Calculated properties

the reaction CH3CH2O* → CH3CHO* + H* on Mo(110)
functional: optB88-vdW//rev-vdW-DF2
remark: the same calculation in rev-vdW-DF2 missed its lab check
barrier height from the adsorbed reactant to the transition state: 0.89 eV

Hf–O bond cleavage in Hf(OH)3-OHf(OH)3 (HfO2 cluster model) by HO2⁻ in aqueous solution with the anion's O–O bond left intact, 3 further explicit waters, etchant at 1 mol/L, a path on which the metal first binds the new group
functional: r²SCAN-D4/SMD//B3LYP-D4
remark: this method missed its lab check; the change with temperature is unreliable; the metal has fewer neighbors than in many solids, so may react far more easily than its film; the metal may hold too few waters; ωB97M-V's barriers on metals are below measured ones; forms with a further bridge, which can be much lower, were left out
log10 of the pseudo-first-order Eyring rate constant per bond in s⁻¹ at 80 °C and 1 mol/L etchant: 4.4

bond-breaking step that turns adsorbed CH3CCH into adsorbed CH3CC plus hydrogen adatom on Al/Co-terminated CoAl(110)
functional: optB88-vdW//rev-vdW-DF2
remark: not checked against measurements
energy change of the surface reaction, each species adsorbed on its own: 0.15 eV

bare wz-ZnO(10-10) surface, reaction HfCl4 → HfCl3* + Cl* (dissociative adsorption), 1.34 nm² cell
functional: transition-state theory on rev-vdW-DF2//r²SCAN+rVV10
remark: r2SCAN+rVV10 missed its lab check on barriers
log10 of the rate constant in s⁻¹ from the adsorbed state at 100 °C: 8.1
log10 of the rate constant in s⁻¹ from the adsorbed state at 200 °C: 9.1
log10 of the rate constant in s⁻¹ from the adsorbed state at 300 °C: 9.8
log10 of the rate constant in s⁻¹ from the adsorbed state at 400 °C: 10.3

amorphous SiO2 surface with an OH density of 4.1 nm⁻², reaction O-H* + MoCl5 → O-MoCl4* + HCl at a full inhibitor layer of pivalic acid (bound by tBuCOOH + OH* → C5H9O2* + H2O; 2.8 per nm²), 1.45 nm² cell, gas at 10 Pa
functional: transition-state theory on HSE06-D3(BJ)//r²SCAN+rVV10
remark: not checked against measurements; one patch of a glass that a learned potential made; the slab has a lower form; with estimated vibrations
decadic logarithm of the rate coefficient in s⁻¹ for reaction out of the adsorbed state at 400 °C: -1.6

second transition state (TS2) in the mechanism by which HCl cleaves the Ga–As bond of Ga(OH)2(H2O)-AsH2 (a cluster representing GaAs) in water, 3 further explicit waters, etchant at 1 mol/L, its parts already together, direct path with no adduct; at this point: Ga-Cl forms and Ga-As breaks
functional: ωB97M-V/SMD//B3LYP-D4
Wiberg index of the scissile Ga–As bond to the leaving group: 0.65
central Ga atomic charge (IAO): 1.12 e
IAO charge on the leaving As: 0.39 e
Wiberg bond index of the forming Ga–Cl bond: 0.28

c-BAs, Si_B
functional: DD-RSH-CAM + a hydrogenic model with r²SCAN's band mass
remark: this method missed its lab check
donor level (1+/0) above Ev: 1.75 eV
donor level (1+/0) below Ec: 0.05 eV

CoCl2(10-14) facet, reaction Co* + 2 Cl* + 2 NH3(g) → Co vacancy + CoCl2(NH3)2(g) at a top Co atom (originally bonded to 5 Cl), 1.49 nm² cell
functional: RPBE//r²SCAN+rVV10
remark: not checked against measurements; another spin state is close in energy
overall ΔE per removed atom: -0.73 eV

diamond cubic Si, (Pd_Si + H_i) complex, charge -1, C1 but nearly Cs symmetry, local vibrational mode: the only one, mainly a stretch of Pd-H
functional: RPBE at r²SCAN's lattice
remark: the structure may be metastable in r2SCAN; the ground state's spin is unsure
harmonic mode frequency ω (64-site supercell, Brillouin zone sampled at one point): 1755 1/cm

aqueous [Pd(C2H8N2)(H2O)2]²⁺, square planar, singlet, ligand bound by 2 amine N; ligand, in any protonation state: ethylenediamine
functional: B3LYP-D4/C-PCM with no outer waters
highest normal-mode frequency (harmonic): 3788 1/cm

Si–Ge bond scission in aqueous Si(GeH3)(OH)2-GeH3, a molecular model of SiGe, by H2O with the aid of NH3, 3 further explicit waters, etchant at 1 mol/L, associative path
functional: r²SCAN-D4/SMD//B3LYP-D4
remark: this method missed its lab check
Gibbs free energy of association of the separated reactants into the reactant complex at 25 °C: -1.4 kJ/mol
free energy of intermediate 1 (adduct) at 25 °C with respect to the separated reactants: 51.7 kJ/mol
ΔG(IM2) relative to isolated reactants (bond cleaved, new group on central atom, T = 25 °C): -9.5 kJ/mol
relative Gibbs energy of the third transition state (hydrogen transfer, 25 °C, separated reactants = 0): -4.7 kJ/mol
ΔG of the product complex vs. separated reactants (25 °C): -86.0 kJ/mol

AlCl3 on the bare p(2×2)-reconstructed Ge(100) surface with buckled dimers, coverage 0.78 per nm², intact
functional: r²SCAN+rVV10
surface deformation energy: 0.35 eV
molecular deformation energy on adsorption: 1.16 eV
interaction energy (E_int) of the distorted fragments, adsorbate and surface: -3.29 eV
nonlocal dispersion contribution to the adsorption energy: -0.31 eV
change in zero-point energy upon adsorption: 0.01 eV
highest normal-mode wavenumber of the adsorbate in the harmonic approximation: 555 1/cm

reaction Rh(cod)(Cp)* → Rh(cod)* + (Cp)* on Rh(111) precovered with 5.1 H per nm², 1.57 nm² cell, cod: 1,5-cyclooctadiene
functional: optB88-vdW//rev-vdW-DF2
remark: the same calculation in rev-vdW-DF2 missed its lab check on clean surfaces' barriers; the path may rise further; any barrier to entering the layer is left out; only an estimate, as no saddle converged
ETS relative to the gas-phase reactant: -0.97 eV

gaseous MoS2, name: molybdenum disulfide
functional: ωB97M-V//ωB97X-D3(BJ)
remark: not checked against measurements; spin-contaminated
vertical ionisation energy (VIE): 8.24 eV

gaseous H2SO4, name: sulfuric acid
functional: binary-encounter-Bethe (BEB) theory on Hartree-Fock orbitals with an ωB97M-V threshold
remark: not checked against measurements
electron-impact ionization rate constant (Maxwellian EEDF, Te = 2 eV): 3.2e-17 m³/s
electron-impact ionization rate constant (Maxwellian EEDF, Te = 3 eV): 4.4e-16 m³/s
electron-impact ionization rate constant (Maxwellian EEDF, Te = 5 eV): 4.5e-15 m³/s
electron-impact ionization rate constant (Maxwellian EEDF, Te = 10 eV): 3.4e-14 m³/s

scission of surface-bound SiICH2CHCH2 into surface-bound CH2CHCH2 and SiI on the Ni/Si termination of NiSi(111)
functional: harmonic transition-state theory on RPBE//rev-vdW-DF2
remark: the surface itself rearranges
log10 of the rate constant of the forward reaction in s⁻¹ at 200 °C: 4.3
log10 of the rate constant of the forward reaction in s⁻¹ at 300 °C: 6.0
log10 of the rate constant of the forward reaction in s⁻¹ at 400 °C: 7.2

amorphous Ti54Si36N10 (a-Ti54Si36N10), melt-quenched
functional: r²SCAN on PBEsol geometries
remark: a learned potential made the glass
approx. PDOS_Ti(EF)/ΣPDOS(EF): 94 %
approx. PDOS_Si(EF)/ΣPDOS(EF): 5 %
approx. PDOS_N(EF)/ΣPDOS(EF): 1 %

In-substituted Ge (Fd-3m, dopant site fraction 3.12%, dopant density 1.4×10²¹ cm⁻³), periodic array of neutral dopants, at the undoped r2SCAN lattice, no spin-orbit coupling, conduction band edge taken at L
functional: LAK on r²SCAN geometries
remark: not checked against measurements
number of mobile holes per impurity atom: 1

EtSH adsorbed on a free monolayer of h-BN, coverage 0.74 per nm², intact
functional: rev-vdW-DF2//r²SCAN+rVV10
remark: not checked against measurements
Ead (negative values indicate attraction to the surface): -0.30 eV

isolated system of one neutral oxygen atom and one neutral thallium atom, lowest electronic state found
functional: scalar-relativistic r²SCAN
HOMO energy at 0.2 Å: -1.50 eV
HOMO energy at 0.25 Å: -1.76 eV
HOMO energy at 0.3 Å: -2.19 eV
HOMO energy at 0.35 Å: -2.30 eV
HOMO energy at 0.4 Å: -2.78 eV
HOMO energy at 0.45 Å: -3.41 eV

a single Ag adatom on Ag(111) under 3% of biaxial tension
functional: RPBE
remark: not checked against measurements
lowest hopping diffusion barrier: 0.060 eV

aqueous cleavage of the Si-O bond of Si(OH)-O at a corner of the cage Si4O6, whose other corners bear H (a cluster model of SiO2) by OH⁻, 3 further explicit waters, etchant at 1 mol/L, an alternative to the lowest path found, associative path
functional: r²SCAN-D4/SMD//B3LYP-D4
remark: this method missed its lab check
Gibbs free energy barrier at 25 °C (largest rise from the reactants or any preceding minimum): 60.1 kJ/mol

N dangling bond (backed by two Al and one Ga) with O in place of the N near the interface of SiO2 on the polar faces of Al0.25Ga0.75N, 1.0 Å into the Al0.25Ga0.75N from interface 2, the N face, (000-1), of Al0.25Ga0.75N against SiO2
functional: HSE
remark: one site in one model; not checked against measurements
passivation reaction energy (negative if exothermic) exchanging atoms with O2 molecules and N2 molecules (Fermi level at mid-gap of Al0.25Ga0.75N): -4.59 eV

CH3C(C)CHC(CH2)CH2/Ru(10-15)
functional: rev-vdW-DF2
remark: this method missed its lab check
E_f (vs. CH4(g), H2(g)): 4.48 eV

Al0.75Sc0.25N with 16.7% cation-site Y doping in the layered-hexagonal (h-BN-type) phase, layers held planar, clamped to the wurtzite phase's (0001) plane at -2% biaxial strain, one quasi-random Al28Sc12Y8N48 cell
functional: HSE06 on r²SCAN+rVV10 geometries
remark: not checked against measurements
energy referenced to the wurtzite film: 355.2 meV per formula unit

a-InGaZnO4, O atom (bonded to 2 Ga and 1 Zn; 3.07 Å from the defect) at an O vacancy holding two H (charge +2; as one H on metal and a hydroxyl; the missing O was bonded to 1 Ga and 3 Zn; nearest metals Zn at 1.8 Å, Zn at 1.9 Å, Zn at 2.7 Å, Ga at 3.1 Å and In at 3.4 Å)
functional: r²SCAN
remark: not checked against measurements; a learned potential made the glass; without the cell's charged background, about 0.2 eV higher per unit of positive charge; with the core hole its sign may differ
ΔEB(O 1s, initial state) with respect to the pristine-film O average: -0.44 eV
defect-induced initial-state shift in the O 1s binding energy of the same atom: 0.10 eV

gaseous CHF=CH, name: 2-fluorovinyl radical
functional: binary-encounter-Bethe (BEB) theory on Hartree-Fock orbitals with an ωB97M-V threshold
remark: not checked against measurements
electron impact energy at maximum σ_ion: 91 eV

protonic defect bonded to O at the (010) 180° domain wall of ferroelectric orthorhombic Hf0.5Zr0.5O2 (space group Pca2₁), with the tetragonal pattern reversed and the polar layers in register, which is locally Pbca, cations ordered in planes that alternate along c, charge +1, defect at (0.25, 0.25, 0.25) of the non-polar parent's cell, 4-fold O site, one defect per 53 Å² of wall, wall moving with oxygen crossing the cation plane
functional: PBEsol on r²SCAN+rVV10 geometries
remark: not checked against measurements
barrier to domain-wall motion in the defect-free reference, same wall area: 0.729 eV

HfZrO4 (Pc, monoclinic), Ta_Hf, an ordered alloy, in its lowest form at each charge
functional: HSE
remark: the supercell may bias an open shell's anisotropy; not checked against measurements
change in charged-state formation energy at EF = VBM, q = -1, hydrostatic ΔV/V = -1.5%: 25 meV
change in charged-state formation energy at EF = VBM, q = -1, hydrostatic ΔV/V = +1.5%: -14 meV
change in defect formation energy at -2% biaxial strain in the (001) plane for charge state -1, with the Fermi level at the VBM: 0 meV
change in defect formation energy at +2% biaxial strain in the (001) plane for charge state -1, with the Fermi level at the VBM: 6 meV
formation energy relative to the unstrained crystal at -1% strain under [100] uniaxial stress, charge -1, Fermi energy at the valence band edge: -34 meV
formation energy relative to the unstrained crystal at +1% strain under [100] uniaxial stress, charge -1, Fermi energy at the valence band edge: 30 meV

unimolecular decomposition of InBrI(g) to InI(g) and Br(g)
functional: PBE0-D3(BJ)//ωB97X-D3(BJ)
remark: not checked against measurements
bond dissociation energy D_0: 1.64 eV

H-covered In0.5Ga0.5P(001)-2×2, reaction Ga(CH3)3(g) + H* → Ga(CH3)2* + CH4(g) (exchange with a surface group; the molecule's C atom bonds to the surface group's H atom, and the rest of the molecule stays on the surface) at a surface P atom, one H on each dimer, 1.28 nm² cell
functional: r²SCAN+rVV10
remark: not checked against measurements; one random arrangement of the alloy
adsorption energy before reaction, E(adsorbed) − E(separated): -0.99 eV
energy of reaction between isolated reactants and isolated products: -1.07 eV
product-complex energy relative to the separated reactants (products adsorbed, not yet desorbed): -1.29 eV
product desorption energy: 0.22 eV

monoclinic Ga2O3, Ni_Ga, charge 0, spin 1/2, on the Ga site with 6 O at a mean 2.00 Å, about C1 symmetry, nucleus: Ga with 4 O at 1.81 to 1.87 Å, 3.37 Å from the atom with the most spin
functional: HSE
nuclear quadrupole coupling constant (NQCC) of gallium-69: -17.7 MHz
asymmetry of the EFG tensor: 0.80
integrated spin magnetization in the atom's Voronoi volume: 0.003 electrons
atomic s spin population ρs (PAW sphere): 0.001 electrons
PAW-sphere p spin population of the atom: 0.001 electrons
d-orbital spin population in the atom's PAW sphere: 0.001 electrons